Calculated properties

| compound | space group | system | theory | DOS near EF (about ±0.2 eV) [states/eV per atom] |
|---|---|---|---|---|
| hexagonal ZnAl₂GeO₆ | #187 | - | PBEsol | 0.078 |
| trigonal CuCdGaO₃ | #156 | at a pressure of 8 GPa | r2SCAN+rVV10 | 0.658 |